First-principles data

According to ωB97X-D3(BJ), gaseous As(OMe)3⁺ (doublet, cation of: trimethoxyarsine) has a Hirshfeld atomic charge of As of 0.72 e, a Hirshfeld partial charge of each methoxide ligand of 0.09 e, a Hirshfeld spin population on the As atom of 0.43 and a sum of Hirshfeld atomic spin populations within each methoxy group of 0.19.

At the ωB97X-D3(BJ) level, gaseous As(SiMe3)Cl2⁻ (doublet, anion of: dichloro(trimethylsilyl)arsine) shows a Hirshfeld atomic charge of As of -0.01 e, a Hirshfeld charge on the trimethylsilyl ligand of -0.19 e, a Hirshfeld q_min(Cl) of -0.41 e, a Hirshfeld charge of the most positive chlorine atom of -0.40 e, a Hirshfeld spin population on the As atom of 0.77 and a Hirshfeld spin population on the trimethylsilyl ligand of 0.09.

At the ωB97X-D3(BJ) level, gaseous AsH(SiH3)⁻ (singlet, anion of: hydrido(silyl)arsenic) shows a Hirshfeld atomic charge of As of -0.58 e, a q_Hirshfeld(terminal H on central As) of -0.08 e and a Hirshfeld charge on SiH3 of -0.34 e.

At the ωB97X-D3(BJ) level, gaseous AsH(NH2) (name: amidohydridoarsenic) shows a Hirshfeld atomic charge of As of 0.08 e, a q_Hirshfeld(terminal H on central As) of -0.03 e, a Hirshfeld charge of the amido ligand of -0.05 e, a Hirshfeld spin population on the As atom of 0.79, a net Hirshfeld spin population at the lone H ligand of the central As of 0.03 and an amido ligand spin population (Hirshfeld) of 0.18.

At the ωB97X-D3(BJ) level, gaseous AsO2 (name: arsenic dioxide) shows a Hirshfeld atomic charge of As of 0.61 e, a Hirshfeld charge per O atom of -0.30 e, a Hirshfeld spin population on the As atom of 0.33 and a Hirshfeld spin population per O atom of 0.33.

According to ωB97X-D3(BJ), gaseous As(CF3)3 (name: tris(trifluoromethyl)arsine) has a Hirshfeld atomic charge of As of 0.21 e and a Hirshfeld charge on each trifluoromethyl ligand of -0.07 e.

According to ωB97X-D3(BJ), gaseous AsHPh (name: hydrido(phenyl)arsenic) has a Hirshfeld atomic charge of As of 0.08 e, a q_Hirshfeld(terminal H on central As) of -0.03 e, a Hirshfeld charge on the phenyl ligand of -0.05 e, a Hirshfeld spin population on the As atom of 0.82, a net Hirshfeld spin population at the lone H ligand of the central As of 0.02 and a Hirshfeld spin population on the phenyl ligand of 0.16.

At the ωB97X-D3(BJ) level, gaseous AsF2Br (name: bromodifluoroarsine) shows a Hirshfeld atomic charge of As of 0.48 e, a Hirshfeld charge per F atom of -0.19 e and a Hirshfeld atomic charge of Br of -0.10 e.

At the ωB97X-D3(BJ) level, gaseous AsBr3⁻ (doublet, anion of: arsenic tribromide) shows a Hirshfeld atomic charge of As of 0.13 e, a Hirshfeld q_min(Br) of -0.47 e, a Hirshfeld charge of the most positive bromine atom of -0.20 e, a Hirshfeld spin population on the As atom of 0.79, a lowest integrated spin density on a single Br atom (Hirshfeld partitioning) of 0.06 and a maximum Hirshfeld spin population on a single Br atom of 0.09.

According to ωB97X-D3(BJ), gaseous AsClBr⁺ (singlet, cation of: bromochloroarsenic) has a Hirshfeld atomic charge of As of 0.67 e, a Hirshfeld atomic charge of Cl of 0.12 e and a Hirshfeld atomic charge of Br of 0.21 e.

According to ωB97X-D3(BJ), gaseous As(vinyl)⁺ (doublet, cation of: vinylarsenic) has a Hirshfeld atomic charge of As of 0.68 e, a Hirshfeld charge on the vinyl group of 0.33 e, a Hirshfeld spin population on the As atom of 0.93 and a Hirshfeld spin on the vinyl (C2H3) fragment of 0.07.